Computed values

At the ωB97M-V//ωB97X-D3(BJ) level, gaseous V(NH2) (name: amidovanadium) shows a V 4s component of the MO emptied upon vertical ionization of 71 %, a V 3d component of the MO emptied upon vertical ionization of 25 % and a r_rms (ionized orbital, vertical ionization) of 1.8 Å.